Computed values

Within LAK on r2SCAN geometries, an O atom (neighbours In at 2.16 Å (which has 5 O), In at 2.18 Å (4 O), In at 2.27 Å (5 O), In at 2.30 Å (6 O); 2.48 Å from the defect) at an O vacancy holding one H (charge +1; as H on metal; the missing O was bonded to 2 In and 1 Ga; nearest metals In at 1.9 Å, Ga at 2.0 Å, In at 2.5 Å, In at 3.4 Å and In at 3.4 Å) in a-In-Ga-O (cation ratio In:Ga = 2:1) (remark: such values missed their lab check; a learned potential made the glass) is found to have an electric quadrupole coupling constant C_Q of the O-17 nucleus of -1.84 MHz and a quadrupolar asymmetry parameter ηQ of 0.56.

Within HSE06 on r2SCAN geometries, an O atom (bonded to 3 Ga at 1.83 to 1.95 Å) (the highest in coupling of 3 such) in a-In-Ga-O (cation ratio In:Ga = 1:5) (defect-free quenched configuration #7) (remark: such values missed their lab check; a learned potential made the glass; the sign means little, as η is near 1) is found to have an electric quadrupole coupling constant C_Q of the O-17 nucleus of 5.89 MHz.

Within HSE06 on r2SCAN geometries, an O atom (bonded to 4 In; 3.92 Å from the defect) at an O vacancy (charge +2; the missing O was bonded to 4 In; nearest metals In at 2.3 Å, In at 2.7 Å, In at 2.7 Å, In at 2.9 Å and In at 3.5 Å) in amorphous In-Zn oxide (In:Zn = 5:1) (remark: such values missed their lab check; a learned potential made the glass; includes a lasting rearrangement of the glass) is found to have an electric quadrupole coupling constant C_Q of the O-17 nucleus of -2.36 MHz.

An O atom (bonded to 2 In and 1 Zn; 3.48 Å from the defect) at interstitial H (charge +1; as a hydroxyl; nearest metals Zn at 2.4 Å, In at 2.7 Å, In at 2.7 Å, In at 2.8 Å and Zn at 2.9 Å) in non-crystalline In–Ga–Zn oxide with [In]:[Ga]:[Zn] = 2:1:2 was studied in r2SCAN meta-GGA (remark: such values missed their lab check; a learned potential made the glass), where its electric quadrupole coupling constant C_Q of the O-17 nucleus equals 4.54 MHz and its quadrupolar asymmetry parameter ηQ equals 0.35.

An O atom (bonded to 1 In and 3 Zn; 3.57 Å from the defect) at interstitial H (charge +1; as a hydroxyl; nearest metals Zn at 2.4 Å, Zn at 2.4 Å, Zn at 2.5 Å, Zn at 2.5 Å and In at 3.0 Å) in amorphous In-Zn oxide (In:Zn = 1:3) was studied in r2SCAN meta-GGA (remark: such values missed their lab check; a learned potential made the glass; includes a lasting rearrangement of the glass), where its electric quadrupole coupling constant C_Q of the O-17 nucleus equals -3.51 MHz and its quadrupolar asymmetry parameter ηQ equals 0.65.

Within HSE06 on r2SCAN geometries, an O atom (bonded to 3 Ga; 3.36 Å from the defect) at an O vacancy holding one H (charge +1; as H on metal; the missing O was bonded to 3 Ga; nearest metals Ga at 1.7 Å, Ga at 1.8 Å, Ga at 2.6 Å, Ga at 3.3 Å and Ga at 3.4 Å) in amorphous Ga-Zn oxide (Ga:Zn = 5:1) (remark: such values missed their lab check; a learned potential made the glass; includes a lasting rearrangement of the glass) is found to have an electric quadrupole coupling constant C_Q of the O-17 nucleus of 6.71 MHz.

Within HSE06 on r2SCAN geometries, an O atom (bonded to 1 Ga and 1 Zn; to 2 Ga and 1 Zn without the defect; 1.50 Å from the defect) at interstitial H (charge -1; as a hydroxyl; nearest metals In at 2.3 Å, Ga at 2.5 Å, Ga at 2.6 Å, Ga at 2.7 Å and Zn at 3.0 Å) in non-crystalline In–Ga–Zn oxide with [In]:[Ga]:[Zn] = 2:3:1 (remark: such values missed their lab check; a learned potential made the glass; metals trap two of the electrons, and in HSE06 such forms are almost never as stable as charge +1; includes a lasting rearrangement of the glass; the sign means little, as η is near 1) is found to have an electric quadrupole coupling constant C_Q of the O-17 nucleus of 3.33 MHz.

An O atom (bonded to 3 Ga; 3.16 Å from the defect) at an O vacancy (charge +2; the missing O was bonded to 2 Ga; nearest metals Ga at 2.5 Å, Ga at 2.9 Å, Ga at 3.2 Å, Ga at 3.4 Å and Ga at 3.6 Å) in amorphous form of Ga2O3 was studied in HSE06 on r2SCAN geometries (remark: such values missed their lab check; a learned potential made the glass; includes a lasting rearrangement of the glass), where its electric quadrupole coupling constant C_Q of the O-17 nucleus equals 7.14 MHz.

An O atom (bonded to 2 In and 1 Ga; 3.65 Å from the defect) at an O vacancy (charge +2; the missing O was bonded to 3 In; nearest metals In at 2.5 Å, In at 2.6 Å, In at 2.9 Å, Ga at 3.1 Å and In at 3.2 Å) in amorphous In-Ga oxide (In:Ga = 3:1) was studied in LAK on r2SCAN geometries (remark: such values missed their lab check; a learned potential made the glass; includes a lasting rearrangement of the glass), where its electric quadrupole coupling constant C_Q of the O-17 nucleus equals -2.69 MHz.

An O atom (bonded to 4 In; 3.83 Å from the defect) at an O vacancy holding one H (charge +1; as H on metal; the missing O was bonded to 3 In and 1 Zn; nearest metals In at 2.1 Å, In at 2.2 Å, Zn at 2.2 Å, In at 2.4 Å and Ga at 2.9 Å) in non-crystalline In–Ga–Zn oxide with [In]:[Ga]:[Zn] = 3:1:1 was studied in HSE06 on r2SCAN geometries (remark: such values missed their lab check; a learned potential made the glass), where its electric quadrupole coupling constant C_Q of the O-17 nucleus equals 1.44 MHz.

Within LAK on r2SCAN geometries, an O atom (bonded to 1 In and 2 Ga; 3.01 Å from the defect) at an O vacancy (charge 0; the missing O was bonded to 1 In, 2 Ga and 1 Zn; nearest metals In at 1.6 Å, Ga at 1.6 Å, Ga at 2.7 Å, Zn at 3.1 Å and Ga at 3.2 Å) in non-crystalline In–Ga–Zn oxide with [In]:[Ga]:[Zn] = 3:2:1 (remark: such values missed their lab check; a learned potential made the glass; the structure isn't a minimum in HSE06) is found to have an electric quadrupole coupling constant C_Q of the O-17 nucleus of -3.42 MHz.

Within HSE06 on r2SCAN geometries, an O atom (bonded to 3 Ga; 2.66 Å from the defect) at an O vacancy holding one H (charge +1; as H on metal; the missing O was bonded to 2 Ga and 1 Zn; nearest metals Ga at 2.1 Å, Zn at 2.4 Å, Ga at 2.5 Å, Ga at 2.6 Å and Zn at 3.2 Å) in a-Ga-Zn-O (cation ratio Ga:Zn = 2:1) (remark: such values missed their lab check; a learned potential made the glass) is found to have an electric quadrupole coupling constant C_Q of the O-17 nucleus of 6.34 MHz.

An O atom (bonded to 4 In at 2.14 to 2.33 Å) in a-In-Zn-O (cation ratio In:Zn = 2:1) (defect-free quenched configuration #7) was studied in r2SCAN meta-GGA (remark: such values missed their lab check; a learned potential made the glass), where its electric quadrupole coupling constant C_Q of the O-17 nucleus equals -1.55 MHz and its quadrupolar asymmetry parameter ηQ equals 0.86.

An O atom (bonded to 4 Zn; 3.37 Å from the defect) at an O vacancy (charge 0; the missing O was bonded to 1 In and 3 Zn; nearest metals Zn at 1.7 Å, Zn at 1.9 Å, Zn at 2.0 Å, In at 2.6 Å and Zn at 3.1 Å) in a-In-Zn-O (cation ratio In:Zn = 1:5) was studied in HSE06 on r2SCAN geometries (remark: such values missed their lab check; a learned potential made the glass; it may ionize in a larger cell), where its electric quadrupole coupling constant C_Q of the O-17 nucleus equals -2.72 MHz.

An O atom (bonded to 1 Ga and 2 Zn at 1.83 to 1.92 Å) in amorphous Ga-Zn oxide (Ga:Zn = 1:2) (defect-free, quenched sample 5) was studied in HSE06 on r2SCAN geometries (remark: such values missed their lab check; a learned potential made the glass), where its electric quadrupole coupling constant C_Q of the O-17 nucleus equals 3.94 MHz.

An O atom (bonded to 3 In and 1 Zn at 1.98 to 2.41 Å) in non-crystalline In–Ga–Zn oxide with [In]:[Ga]:[Zn] = 5:1:3 (defect-free quenched configuration #5) was studied in r2SCAN meta-GGA (remark: such values missed their lab check; a learned potential made the glass), where its electric quadrupole coupling constant C_Q of the O-17 nucleus equals 2.53 MHz and its quadrupolar asymmetry parameter ηQ equals 0.60.

Within r2SCAN meta-GGA, an O atom (bonded to 4 In at 2.12 to 2.45 Å) in amorphous In2O3 (defect-free, quenched sample 5) (remark: such values missed their lab check; a learned potential made the glass) is found to have an electric quadrupole coupling constant C_Q of the O-17 nucleus of -3.06 MHz and a quadrupolar asymmetry parameter ηQ of 0.62.

Within LAK on r2SCAN geometries, an O atom (bonded to 1 In and 2 Ga; 3.00 Å from the defect) at interstitial H (charge -1; as H on metal; nearest metals Ga at 1.7 Å, In at 1.9 Å, Ga at 2.9 Å, Ga at 3.0 Å and In at 3.5 Å) in a-In-Ga-O (cation ratio In:Ga = 1:1) (remark: such values missed their lab check; a learned potential made the glass; usually not the lowest form at this charge) is found to have an electric quadrupole coupling constant C_Q of the O-17 nucleus of 4.85 MHz.

An O atom (bonded to 1 In, 1 Ga and 1 Zn at 1.81 to 2.06 Å) in non-crystalline In–Ga–Zn oxide with [In]:[Ga]:[Zn] = 1:2:1 (defect-free quenched configuration #6) was studied in HSE06 on r2SCAN geometries (remark: such values missed their lab check; a learned potential made the glass; the sign means little, as η is near 1), where its electric quadrupole coupling constant C_Q of the O-17 nucleus equals -5.17 MHz.

An O atom (bonded to 2 In and 2 Zn; 2.45 Å from the defect) at interstitial H (charge +1; as a hydroxyl; nearest metals Zn at 2.5 Å, Zn at 2.5 Å, Zn at 2.5 Å, Zn at 2.6 Å and Zn at 2.8 Å) in non-crystalline In–Ga–Zn oxide with [In]:[Ga]:[Zn] = 5:1:6 was studied in HSE06 on r2SCAN geometries (remark: such values missed their lab check; a learned potential made the glass; includes a lasting rearrangement of the glass), where its electric quadrupole coupling constant C_Q of the O-17 nucleus equals -2.00 MHz.

Within LAK on r2SCAN geometries, an O atom (bonded to 1 In, 1 Ga and 2 Zn; 2.47 Å from the defect) at interstitial H (charge -1; as H on metal; nearest metals In at 1.9 Å, In at 2.0 Å, Zn at 2.3 Å, Zn at 2.8 Å and In at 3.2 Å) in amorphous In-Ga-Zn oxide (In:Ga:Zn = 3:1:2) (remark: such values missed their lab check; a learned potential made the glass; usually not the lowest form at this charge) is found to have an electric quadrupole coupling constant C_Q of the O-17 nucleus of 2.13 MHz.

An O atom (bonded to 3 In and 1 Zn; 3.33 Å from the defect) at interstitial H (charge -1; as H on metal; nearest metals In at 1.7 Å, Zn at 2.2 Å, Ga at 3.0 Å, In at 3.1 Å and In at 3.5 Å) in amorphous In-Ga-Zn oxide (In:Ga:Zn = 10:1:1) was studied in HSE06 on r2SCAN geometries (remark: such values missed their lab check; a learned potential made the glass; usually not the lowest form at this charge; includes a lasting rearrangement of the glass), where its electric quadrupole coupling constant C_Q of the O-17 nucleus equals 2.63 MHz.

An O atom (bonded to 4 Zn at 1.96 to 2.03 Å) in a-Ga-Zn-O (cation ratio Ga:Zn = 1:5) (defect-free quenched configuration #5) was studied in r2SCAN meta-GGA (remark: such values missed their lab check; a learned potential made the glass), where its electric quadrupole coupling constant C_Q of the O-17 nucleus equals -1.71 MHz and its quadrupolar asymmetry parameter ηQ equals 0.22.

An O atom (bonded to 2 Ga and 1 Zn; 2.94 Å from the defect) at interstitial H (charge -1; as H on metal; nearest metals Ga at 1.6 Å, Zn at 2.1 Å, Ga at 2.9 Å, Zn at 3.0 Å and Zn at 3.3 Å) in a-Ga-Zn-O (cation ratio Ga:Zn = 1:1) was studied in LAK on r2SCAN geometries (remark: such values missed their lab check; a learned potential made the glass; usually not the lowest form at this charge), where its electric quadrupole coupling constant C_Q of the O-17 nucleus equals 5.27 MHz.